With r²SCAN, we obtain for Ta6VMo (space group I4/mmm) an electrons per atom (filled shells, Ta 5d) of 4.0, a band centre from the Fermi level (filled shells, Ta 5d) of -1.87 eV, an electrons per atom (filled shells, V 3d) of 3.8, a band centre from the Fermi level (filled shells, V 3d) of -1.49 eV, an electrons per atom (filled shells, Mo 4d) of 5.4 and a band centre from the Fermi level (filled shells, Mo 4d) of -1.99 eV.
With r2SCAN+rVV10, we obtain for C32H40N2O4 (space group P1) an electrons per atom (filled shells, C 2p) of 2.9, a band centre from the valence band top (filled shells, C 2p) of -4.47 eV, an electrons per atom (filled shells, H 1s) of 0.7, a band centre from the valence band top (filled shells, H 1s) of -5.07 eV, an electrons per atom (filled shells, O 2p) of 4.7 and a band centre from the valence band top (filled shells, O 2p) of -4.30 eV.
Calculations on Pt2AuIn (space group P4/mmm) with r²SCAN yield an electrons per atom (filled shells, Pt 5d) of 9.1, a band centre from the Fermi level (filled shells, Pt 5d) of -2.97 eV, an electrons per atom (filled shells, Au 5d) of 9.6, a band centre from the Fermi level (filled shells, Au 5d) of -4.74 eV, an electrons per atom (filled shells, In 5s) of 1.2 and a band centre from the Fermi level (filled shells, In 5s) of -6.30 eV.
Calculations on Ba4AgAu2 (space group Pnma) with r²SCAN yield an electrons per atom (filled shells, Ba 5p) of 6.0, a band centre from the Fermi level (filled shells, Ba 5p) of -14.46 eV, an electrons per atom (filled shells, Ag 4d) of 9.9, a band centre from the Fermi level (filled shells, Ag 4d) of -4.85 eV, an electrons per atom (filled shells, Au 5d) of 9.8 and a band centre from the Fermi level (filled shells, Au 5d) of -4.80 eV.
With r²SCAN, we obtain for MgTa6C3S6 (space group C2/m) an electrons per atom (filled shells, Ta 5d) of 3.8, an electrons per atom (filled shells, C 2p) of 3.4, a band centre from the Fermi level (filled shells, C 2p) of -5.18 eV, an electrons per atom (filled shells, S 3p) of 4.7 and a band centre from the Fermi level (filled shells, S 3p) of -4.28 eV.
With r²SCAN, we obtain for LaIrPdSn2 (space group P4/nmm) an electrons per atom (filled shells, Pd 4d) of 9.3, a band centre from the Fermi level (filled shells, Pd 4d) of -3.17 eV, an electrons per atom (filled shells, Sn 5s) of 1.3, a band centre from the Fermi level (filled shells, Sn 5s) of -7.81 eV, an electrons per atom (filled shells, Sn 5p) of 2.7 and a band centre from the Fermi level (filled shells, Sn 5p) of -3.07 eV.
With r²SCAN, we obtain for Tl2Ta2(HP5O16)(PO4)2 (space group P21/m) an electrons per atom (filled shells, Tl 6s) of 1.9, a band centre from the valence band top (filled shells, Tl 6s) of -1.63 eV, an electrons per atom (filled shells, Tl 6p) of 0.5, a band centre from the valence band top (filled shells, Tl 6p) of -3.19 eV, an electrons per atom (filled shells, Ta 5d) of 2.3 and a band centre from the valence band top (filled shells, Ta 5d) of -5.55 eV.
Calculations on CuMoC2O4NH5 (space group P-1) with r²SCAN yield an electrons per atom (filled shells, Mo 4d) of 3.4, a band centre from the valence band top (filled shells, Mo 4d) of -4.62 eV, an electrons per atom (filled shells, C 2p) of 2.9, a band centre from the valence band top (filled shells, C 2p) of -5.47 eV, an electrons per atom (filled shells, O 2p) of 4.8 and a band centre from the valence band top (filled shells, O 2p) of -3.17 eV.